Relaxed structures from a DFT study of In on Si's site at the Si core of the 90° Shockley partial in SiC (F-43m)

They can include metastable forms and reference structures, such as a clean host or a free molecule. Learned potentials proposed many of the starting structures, and made any amorphous part.

The defect in the dipole's cell (C288InSi287, charge -1), relaxed in r2SCAN:
576
Lattice="15.0888 -15.1411 0.0158 16.9147 15.1411 -0.0209 0 0 12.3218" pbc="T T T"
Si 17.449 -12.288 0.011
C 12.053 -10.415 0.01
Si 13.836 -9.779 0.009
C 8.443 -7.882 0.016
C 13.823 -7.883 0.006
Si 15.609 -7.254 0.006
C 15.645 -5.363 0.005
C 20.924 -5.368 0.007
Si 22.699 -4.781 0.023
Si 6.602 -4.695 0.01
Si 17.433 -4.733 0.004
C 22.753 -2.894 0.024
C 27.848 -2.91 0.008
C 6.522 -2.808 0.004
C 17.539 -2.843 0.001
Si 2.877 -2.194 0.01
Si 14.033 -2.196 0.002
C 2.616 -0.307 0.03
C 14.296 -0.313 0.003
Si 0.811 0.323 0.003
Si 6.007 0.345 0.011
C 16.284 2.213 -0.001
C 27.266 2.159 0.005
C 11.069 2.34 -0.003
Si 18.082 2.845 -0.005
Si 29.042 2.83 -0.007
Si 12.82 2.895 0.003
C 18.155 4.735 0.001
C 23.549 4.683 0.028
C 12.867 4.763 0.007
Si 25.352 5.332 0.004
Si 14.627 5.377 0.004
Si 19.95 5.356 0.005
C 9.363 7.283 -0.001
C 14.637 7.255 0.007
C 19.967 7.253 0.002
Si 11.114 7.869 0.021
Si 16.4 7.888 0
Si 21.756 7.888 0.006
C 11.09 9.731 0.049
C 16.363 9.775 -0.004
C 21.731 9.787 -0.005
Si 12.832 10.362 0.006
Si 18.128 10.41 -0.008
C 18.03 12.299 -0.016
Si 14.473 12.911 -0.018
Si 10.907 0.494 0.138
Si 23.544 2.758 0.065
Si 24.523 -2.32 0.171
C 25.057 -0.497 0.606
Si 8.821 0.477 1.194
C 26.591 -0.49 1.316
C 9.412 -2.741 1.446
C 13.046 -12.935 1.547
C 14.735 -10.406 1.549
C 20.027 -10.367 1.533
Si 16.506 -9.772 1.548
C 11.131 -7.888 1.546
C 16.49 -7.883 1.546
Si 12.931 -7.254 1.547
Si 18.263 -7.251 1.545
C 12.967 -5.353 1.546
C 18.292 -5.366 1.545
C 7.551 -5.301 1.546
Si 9.369 -4.662 1.506
Si 14.772 -4.729 1.546
Si 20.066 -4.747 1.548
C 20.149 -2.862 1.541
C 14.88 -2.836 1.547
Si 11.338 -2.151 1.527
Si 16.697 -2.202 1.539
C 22.172 -0.378 1.49
C 16.939 -0.316 1.526
Si 18.762 0.314 1.499
Si 30.174 0.313 1.511
C 13.656 2.22 1.543
C 18.964 2.202 1.528
Si 20.796 2.807 1.534
Si 4.945 2.89 1.521
Si 15.428 2.85 1.541
C 15.498 4.738 1.543
C 20.848 4.711 1.543
C 26.243 4.666 1.538
C 10.218 4.792 1.54
Si 6.69 5.445 1.516
Si 11.984 5.378 1.546
Si 17.275 5.369 1.541
C 17.291 7.26 1.541
C 22.668 7.252 1.549
Si 13.748 7.873 1.549
Si 19.071 7.891 1.54
C 13.715 9.751 1.55
C 19.04 9.786 1.536
Si 15.463 10.396 1.537
Si 20.82 10.43 1.534
C 15.371 12.282 1.524
Si 17.11 12.932 1.523
C 16.886 14.822 1.518
Si 14.809 -12.296 1.552
Si 11.131 -9.804 1.551
C 21.761 -7.839 1.561
Si 23.544 -7.283 1.552
Si 7.546 -7.23 1.558
C 23.542 -5.433 1.562
Si 25.292 -4.833 1.626
C 3.822 -2.819 1.555
Si 21.924 -2.268 1.555
Si 26.966 -2.326 1.555
Si 5.61 -2.151 1.573
C 5.329 -0.28 1.623
C 11.763 -0.302 1.589
Si 3.478 0.349 1.566
Si 13.502 0.33 1.559
C 3.215 2.231 1.558
Si 26.268 2.728 1.552
Si 10.215 2.93 1.558
Si 22.655 5.33 1.567
C 11.992 7.245 1.558
C 25.264 -2.989 1.717
C 24.384 2.109 1.656
C 8.543 2.227 1.654
Si 23.92 0.235 1.87
C 9.113 -0.319 2.915
Si 8.612 -2.123 3.029
C 29.277 -0.336 3.01
Si 21.341 0.272 3.019
Si 27.401 0.265 2.963
Si 7.588 2.934 3.042
C 7.575 4.801 3.043
C 15.695 -12.926 3.097
Si 17.443 -12.285 3.103
C 12.049 -10.423 3.088
C 17.388 -10.399 3.092
Si 13.833 -9.782 3.087
Si 19.149 -9.762 3.081
C 8.443 -7.886 3.095
C 13.823 -7.887 3.085
C 19.127 -7.884 3.087
Si 15.608 -7.256 3.085
Si 20.888 -7.254 3.091
Si 10.238 -7.232 3.083
C 15.645 -5.365 3.084
C 20.897 -5.398 3.094
C 10.259 -5.308 3.069
Si 22.667 -4.84 3.095
Si 12.082 -4.705 3.086
Si 17.431 -4.734 3.084
Si 6.654 -4.64 3.094
C 22.675 -3.013 3.091
C 27.848 -2.902 3.102
C 12.167 -2.808 3.095
C 17.536 -2.845 3.081
C 6.65 -2.681 3.094
Si 2.867 -2.197 3.088
Si 14.025 -2.19 3.09
Si 19.325 -2.219 3.078
C 2.618 -0.309 3.088
C 14.303 -0.307 3.111
C 19.548 -0.33 3.057
Si 0.82 0.324 3.072
Si 10.876 0.343 3.098
Si 16.107 0.325 3.086
C 11.058 2.233 3.085
C 16.293 2.214 3.078
C 21.66 2.159 3.096
C 27.24 2.163 3.065
C 5.817 2.349 3.068
Si 18.09 2.843 3.073
Si 29.029 2.819 3.061
Si 12.809 2.853 3.088
C 12.852 4.736 3.086
C 18.161 4.737 3.079
C 23.546 4.682 3.128
Si 25.352 5.328 3.086
Si 9.338 5.395 3.073
Si 14.619 5.364 3.083
Si 19.957 5.36 3.082
C 14.631 7.246 3.087
C 9.336 7.254 3.083
C 19.978 7.265 3.08
Si 11.105 7.845 3.102
Si 16.396 7.883 3.081
Si 21.772 7.906 3.085
C 11.09 9.701 3.13
C 16.36 9.771 3.077
C 21.763 9.826 3.075
Si 12.826 10.358 3.095
Si 18.124 10.407 3.073
C 18.024 12.295 3.064
Si 14.465 12.917 3.056
Si 6.018 0.5 3.209
Si 23.533 2.759 3.185
Si 24.356 -2.345 3.268
C 23.844 -0.511 3.732
Si 8.115 0.505 4.246
C 22.305 -0.498 4.406
C 26.732 -0.381 4.548
C 13.029 -12.939 4.625
Si 14.799 -12.301 4.631
C 14.729 -10.409 4.63
C 20.025 -10.364 4.632
Si 11.149 -9.783 4.628
Si 16.501 -9.773 4.629
C 11.14 -7.877 4.621
C 16.484 -7.885 4.628
C 21.773 -7.876 4.624
Si 18.256 -7.254 4.625
Si 23.544 -7.285 4.638
Si 7.545 -7.234 4.636
Si 12.935 -7.249 4.624
C 12.973 -5.355 4.62
C 18.284 -5.372 4.626
C 23.542 -5.427 4.646
C 7.551 -5.308 4.633
Si 20.056 -4.758 4.628
Si 9.368 -4.672 4.625
Si 14.775 -4.729 4.623
C 20.133 -2.884 4.624
C 3.807 -2.834 4.622
C 9.409 -2.754 4.625
C 14.887 -2.841 4.623
Si 21.905 -2.325 4.613
Si 26.959 -2.273 4.632
Si 16.698 -2.202 4.621
Si 5.577 -2.147 4.626
C 16.944 -0.317 4.621
Si 3.42 0.334 4.644
Si 13.445 0.339 4.649
Si 18.744 0.319 4.603
Si 30.15 0.309 4.571
C 3.246 2.228 4.625
C 13.659 2.221 4.628
C 18.954 2.208 4.616
C 8.443 2.315 4.576
Si 15.435 2.847 4.621
Si 20.778 2.822 4.621
Si 26.337 2.807 4.637
Si 4.976 2.906 4.619
Si 10.201 2.895 4.603
C 15.498 4.736 4.623
C 20.841 4.722 4.627
C 26.278 4.71 4.621
C 10.216 4.765 4.611
Si 22.648 5.342 4.649
Si 6.697 5.399 4.593
Si 11.982 5.367 4.627
Si 17.276 5.367 4.62
C 11.986 7.235 4.639
C 17.291 7.257 4.62
C 22.665 7.258 4.63
Si 13.746 7.866 4.628
Si 19.07 7.887 4.62
C 13.715 9.741 4.628
C 19.037 9.78 4.613
Si 15.461 10.396 4.616
Si 20.816 10.422 4.613
C 15.368 12.285 4.602
Si 17.109 12.931 4.601
C 16.884 14.823 4.584
Si 25.299 -4.827 4.684
C 25.277 -2.974 4.741
Si 11.299 -2.158 4.652
C 5.165 -0.286 4.679
C 11.591 -0.277 4.697
C 24.556 2.142 4.741
Si 24.988 0.26 4.955
C 7.826 -0.297 5.954
Si 21.513 0.263 6.049
C 10.277 -5.341 6.149
Si 8.321 -2.147 6.091
C 19.634 -0.331 6.103
C 29.357 -0.341 6.126
Si 27.565 0.263 6.081
C 21.691 2.161 6.138
C 5.872 2.254 6.145
Si 7.591 2.93 6.099
C 7.575 4.79 6.13
Si 9.341 5.382 6.15
C 18.029 12.297 6.145
Si 14.469 12.906 6.143
C 15.702 -12.927 6.17
Si 17.455 -12.286 6.173
C 12.05 -10.416 6.171
C 17.39 -10.397 6.169
Si 13.833 -9.778 6.17
Si 19.147 -9.745 6.165
C 8.444 -7.885 6.177
C 13.821 -7.883 6.167
C 19.133 -7.868 6.165
Si 15.605 -7.252 6.167
Si 20.904 -7.254 6.164
Si 10.243 -7.246 6.163
C 15.643 -5.362 6.167
C 20.924 -5.377 6.168
Si 22.698 -4.786 6.184
Si 6.602 -4.698 6.17
Si 12.092 -4.719 6.162
Si 17.43 -4.731 6.165
C 22.752 -2.898 6.186
C 27.844 -2.917 6.168
C 6.524 -2.811 6.164
C 12.2 -2.83 6.16
C 17.538 -2.841 6.162
Si 2.874 -2.195 6.17
Si 14.036 -2.198 6.163
Si 19.334 -2.213 6.154
C 2.612 -0.31 6.19
C 14.304 -0.316 6.165
Si 0.809 0.321 6.163
Si 16.099 0.324 6.153
Si 6.053 0.358 6.174
C 16.294 2.213 6.159
C 27.262 2.157 6.166
C 11.087 2.343 6.154
Si 18.087 2.845 6.156
Si 23.544 2.757 6.226
Si 29.037 2.829 6.154
Si 12.836 2.897 6.162
C 18.157 4.736 6.162
C 23.549 4.682 6.189
C 12.871 4.764 6.168
Si 25.352 5.33 6.165
Si 14.631 5.377 6.164
Si 19.952 5.357 6.166
C 9.338 7.241 6.16
C 14.637 7.256 6.167
C 19.968 7.254 6.163
Si 11.101 7.849 6.182
Si 16.4 7.888 6.161
Si 21.757 7.888 6.167
C 11.08 9.714 6.209
C 16.363 9.775 6.157
C 21.731 9.787 6.156
Si 12.825 10.353 6.167
Si 18.127 10.409 6.153
Si 24.522 -2.324 6.332
Si 10.923 0.498 6.295
C 25.055 -0.499 6.768
Si 8.818 0.497 7.313
C 26.589 -0.494 7.477
C 9.415 -2.755 7.599
C 8.457 2.313 7.595
C 13.043 -12.936 7.704
Si 14.804 -12.296 7.707
C 14.733 -10.405 7.708
C 20.027 -10.369 7.693
Si 11.13 -9.805 7.713
Si 16.503 -9.77 7.708
C 11.13 -7.89 7.708
C 16.487 -7.882 7.705
C 21.771 -7.879 7.699
Si 12.93 -7.255 7.709
Si 23.543 -7.296 7.714
Si 7.546 -7.233 7.718
Si 18.259 -7.25 7.705
C 12.967 -5.355 7.709
C 18.289 -5.365 7.704
C 23.54 -5.444 7.721
C 7.551 -5.305 7.706
Si 9.371 -4.671 7.664
Si 14.772 -4.729 7.708
Si 20.063 -4.744 7.704
C 20.147 -2.86 7.699
C 3.823 -2.817 7.714
C 14.88 -2.836 7.71
Si 21.923 -2.268 7.714
Si 26.964 -2.33 7.716
Si 11.34 -2.156 7.684
Si 16.696 -2.202 7.701
Si 5.61 -2.147 7.725
C 22.172 -0.378 7.65
C 11.766 -0.306 7.745
C 16.94 -0.316 7.689
Si 3.479 0.341 7.722
Si 13.507 0.328 7.718
Si 18.763 0.315 7.661
Si 30.171 0.311 7.67
C 3.255 2.228 7.692
C 13.671 2.219 7.696
C 18.966 2.203 7.691
Si 26.267 2.727 7.713
Si 20.797 2.807 7.695
Si 4.984 2.898 7.682
Si 10.209 2.939 7.682
Si 15.438 2.85 7.699
C 15.5 4.738 7.704
C 20.848 4.711 7.704
C 26.243 4.665 7.7
C 10.22 4.792 7.701
Si 22.655 5.329 7.728
Si 6.696 5.399 7.675
Si 11.988 5.377 7.707
Si 17.277 5.37 7.702
C 11.988 7.243 7.719
C 17.292 7.26 7.702
C 22.668 7.251 7.71
Si 13.746 7.871 7.709
Si 19.071 7.892 7.701
C 13.713 9.749 7.71
C 19.04 9.786 7.696
Si 15.461 10.395 7.697
Si 20.821 10.43 7.695
C 15.369 12.28 7.684
Si 17.108 12.93 7.683
C 16.883 14.82 7.677
Si 25.29 -4.84 7.788
C 5.331 -0.263 7.766
C 24.383 2.109 7.817
C 25.262 -2.995 7.876
Si 23.92 0.234 8.03
C 9.106 -0.316 9.022
Si 27.401 0.265 9.124
Si 7.596 2.929 9.144
C 15.696 -12.927 9.241
Si 17.444 -12.286 9.243
C 12.049 -10.423 9.249
C 17.388 -10.4 9.245
Si 13.833 -9.783 9.248
Si 19.15 -9.763 9.245
C 13.822 -7.888 9.247
C 19.127 -7.885 9.242
Si 15.608 -7.256 9.247
Si 20.888 -7.255 9.233
Si 10.238 -7.232 9.245
C 15.645 -5.365 9.246
C 20.897 -5.399 9.239
C 10.258 -5.307 9.231
Si 12.081 -4.705 9.247
Si 17.431 -4.734 9.245
C 22.675 -3.013 9.25
C 17.535 -2.845 9.242
C 6.648 -2.682 9.245
Si 2.866 -2.199 9.248
Si 19.325 -2.219 9.239
Si 8.61 -2.121 9.168
C 2.617 -0.311 9.243
C 19.548 -0.33 9.218
C 29.277 -0.336 9.171
Si 0.82 0.323 9.228
Si 10.868 0.343 9.243
Si 16.106 0.325 9.248
Si 21.341 0.272 9.18
C 11.062 2.233 9.199
C 16.292 2.214 9.241
C 27.24 2.163 9.225
C 5.825 2.342 9.232
Si 18.09 2.843 9.236
Si 29.029 2.819 9.22
Si 12.811 2.852 9.227
C 12.852 4.736 9.245
C 18.161 4.737 9.24
C 7.576 4.797 9.208
Si 25.352 5.328 9.247
Si 9.338 5.393 9.24
Si 14.619 5.363 9.244
Si 19.957 5.359 9.244
C 14.631 7.245 9.246
C 9.336 7.252 9.246
C 19.977 7.264 9.241
Si 16.396 7.883 9.242
Si 21.772 7.905 9.245
C 16.36 9.77 9.237
C 21.762 9.826 9.235
Si 18.124 10.406 9.234
C 18.024 12.294 9.224
Si 14.465 12.917 9.217
C 8.443 -7.886 9.257
Si 22.666 -4.841 9.253
Si 6.654 -4.64 9.251
C 27.848 -2.903 9.263
C 12.166 -2.808 9.256
Si 14.024 -2.19 9.251
C 14.3 -0.307 9.273
C 21.66 2.159 9.258
Si 23.533 2.759 9.347
C 23.546 4.682 9.29
Si 11.104 7.845 9.266
C 11.09 9.7 9.292
Si 12.826 10.357 9.256
Si 24.357 -2.346 9.428
Si 6.016 0.489 9.372
C 23.845 -0.51 9.892
Si 8.122 0.479 10.375
C 8.552 2.231 10.518
C 22.305 -0.498 10.566
C 26.734 -0.378 10.709
Si 30.153 0.31 10.731
Si 10.22 2.885 10.731
C 16.887 14.825 10.743
C 13.032 -12.938 10.782
Si 14.803 -12.301 10.787
C 14.731 -10.41 10.789
C 20.027 -10.366 10.792
Si 11.15 -9.781 10.79
Si 16.503 -9.775 10.788
C 11.141 -7.875 10.784
C 16.487 -7.887 10.787
C 21.763 -7.838 10.762
Si 18.26 -7.255 10.784
Si 23.544 -7.274 10.801
Si 7.545 -7.232 10.797
Si 12.936 -7.249 10.786
C 12.972 -5.353 10.783
C 18.287 -5.373 10.785
C 23.544 -5.417 10.805
C 7.55 -5.304 10.792
Si 20.059 -4.76 10.783
Si 25.301 -4.822 10.846
Si 9.366 -4.664 10.783
Si 14.775 -4.729 10.785
C 20.135 -2.886 10.782
C 3.803 -2.84 10.782
C 14.886 -2.84 10.785
C 9.403 -2.739 10.778
Si 21.906 -2.325 10.773
Si 26.961 -2.27 10.793
Si 5.574 -2.154 10.78
Si 11.294 -2.153 10.81
Si 16.698 -2.203 10.783
C 5.154 -0.311 10.821
C 16.942 -0.317 10.783
Si 3.417 0.337 10.8
Si 13.435 0.341 10.808
Si 18.743 0.318 10.765
C 3.21 2.228 10.758
C 13.643 2.222 10.784
C 18.952 2.208 10.779
Si 15.425 2.847 10.78
Si 20.777 2.821 10.783
Si 26.338 2.808 10.798
Si 4.942 2.892 10.78
C 15.495 4.735 10.783
C 20.841 4.721 10.788
C 26.279 4.711 10.782
C 10.213 4.764 10.774
Si 22.648 5.342 10.81
Si 6.692 5.442 10.754
Si 11.979 5.367 10.789
Si 17.274 5.366 10.781
C 11.99 7.237 10.8
C 17.289 7.256 10.781
C 22.665 7.258 10.791
Si 13.747 7.866 10.788
Si 19.069 7.886 10.781
C 13.717 9.743 10.789
C 19.035 9.777 10.774
Si 15.462 10.397 10.776
Si 20.814 10.419 10.774
C 15.37 12.287 10.763
Si 17.111 12.933 10.762
C 25.279 -2.969 10.901
C 11.577 -0.271 10.851
C 24.557 2.143 10.902
Si 24.989 0.261 11.115
C 7.814 -0.278 12.122
Si 21.514 0.262 12.21
Si 27.568 0.265 12.242
In 7.592 2.948 12.247
C 15.696 -12.927 12.331
C 17.39 -10.397 12.33
Si 19.15 -9.746 12.325
C 19.136 -7.867 12.326
Si 10.242 -7.241 12.324
Si 20.905 -7.243 12.324
C 10.273 -5.332 12.31
Si 12.091 -4.714 12.322
C 12.196 -2.824 12.321
Si 19.337 -2.217 12.315
Si 8.315 -2.13 12.252
C 19.635 -0.334 12.264
C 29.361 -0.337 12.287
Si 16.094 0.324 12.313
C 5.64 2.154 12.312
C 21.692 2.16 12.299
C 7.572 5.038 12.296
Si 9.345 5.428 12.312
